First-principles data

interface model 2 of SiO2 on Si(001), Si dangling bond (backed by three Si, a centre of the Pb family) near the interface, 1.3 Å into the Si from interface 2; r2SCAN (remark: one site in one model; one charge is only metastable; the same calculation in HSE06 failed its lab check); transition level above valence band of Si (+1/0): -0.39 eV